Calculated properties

clean Rh(111) surface, surface Rh atom (bonded to H and 9 Rh, and to S of the adsorbate; 0.1 Å above the adsorbate-free surface's top heavy atom) beside reacted EtSH (split into C2H5S (on Rh) and H (on Rh)), coverage 1.01 per nm² by r2SCAN ΔSCF on r2SCAN+rVV10 geometries (remark: its lab check passed, but had no case like this; other products may be lower) -> core-level Rh 3d5/2 binding energy (from the Fermi level, calibrated to one measured line) 307.14 eV, core-level Rh 3d5/2 binding-energy shift (relative to the substrate's own line) -0.08 eV, initial-state part of the Rh 3d5/2 shift (relative to the substrate's own line) -0.28 eV, final-state (screening) part of the Rh 3d5/2 shift (relative to the substrate's own line) 0.20 eV